DFT results

ordered HgS0.5Se0.5 in P3m1 | Stillinger-Weber (force field) (remark: without LO-TO splitting) | highest zone-center phonon: 339 cm⁻¹
C20H16Br4InS8Se8 in P-1 | HSE06+D3(BJ) | theoretical band gap: 0.00 eV
ordered SiS0.5Se1.5 in C2/m, C2/m ordering, 50% unlike pairs | rVV10 | electron effective mass: 0.64 electron masses
Co3AuAl4 in P3m1 | PBEsol | magnetic moment: 0.45 μB per atom
BaSrSb2O6 in Cm | MS1 | onset of strong absorption (10 per μm): 1.845 eV | reflectance at 589 nm: 37.16 % | refractive index at 589 nm: 3.079 | extinction coefficient at 589 nm: 1.720 | refractive index at 193 nm: 2.180 | extinction coefficient at 193 nm: 0.999
Zn4NiAgGa2 in P4/mmm | SevenNet-l3i5 (machine-learned potential) (remark: doubtful: the cell is unstable against strain in DFT) | elastic constant C11: 90.36 GPa | elastic constant C12: 83.50 GPa | elastic constant C13: 85.20 GPa | elastic constant C33: 167.8 GPa | elastic constant C44: 20.53 GPa
Pd5Ag in C2/m, under biaxial strain of +1% in the (001) plane | HSE06 | theoretical band gap: 0.00 eV
C2H3AgClN in P21/m, at a pressure of 0.5 GPa | rVV10 | theoretical band gap: 3.07 eV
SrPdSn4 in Cmcm, on the lattice of CaPdSn4 | r2SCAN | theoretical band gap: 0.00 eV
Sc3CuSiS7 in P63, under +1.12% shear between [1-100] and [11-20] | HSE06 | theoretical smallest direct gap: 2.604 eV
CoFeAl in I4mm | r2SCAN-L | magnetic moment: 1.13 μB per atom
Ta7Co6 mu phase | TASK | theoretical band gap: 0.00 eV
Pd2Ni in I4/mmm, ferromagnetic (001) sheets with alternating magnetization | HSE03 (remark: doubtful: it includes the strain energy of another functional's geometry) | energy relative to the ferromagnetic start: 34.42 meV per Ni atom
PbV2O6 in Pmma | PBEsol | volume: 11.8 Å³ per atom
SrFe2Se4 in I4/m, +1.6% biaxial strain in the (001) plane | SevenNet-0 (machine-learned potential) | energy relative to the unstrained cell: 1.802 meV/atom | mean in-plane stress, positive in tension: 0.721 GPa
LiBSe2 in I-42d, uniaxial strain ∥ [001]: -1.5% | HSE06 | volume: 17.5 Å³ per atom
InSiGe2C3N in Pm | optB86b-vdW | electron effective mass: 0.36 electron masses
EuCuSH in P4/nmm | Hartree-Fock | magnetic moment: 1.75 μB per atom
Pb4BiSbBr2 in P-1 | r2SCAN | density of states within about 0.4 eV of the Fermi level: 0.233 states/eV per atom | energy relative to the P2/m order: 70.15 meV/atom
W5Cu in P4/mmm | r2SCAN | formation energy: 0.22 eV per atom
CoPt2Pd in P4/mmm | r2SCAN | magnetic moment: 0.76 μB per atom
SrCaLa2CoTe2O12 in R3 | PBEsol (remark: doubtful: the gap is so narrow that the bands may be inverted) | electron effective mass: 3.94 electron masses
RhAl2Cu2 in P4/m, -0.5% biaxial strain in the (001) plane | mBEEF (remark: doubtful: it relaxed to a cell whose proportions differ from the given one's by over 8%) | volume: 12.6 Å³ per atom
L21 NbCo2Al, magnetic moments in a 120° spiral | PBEsol | mean distance to the nearest neighbour: 2.551 Å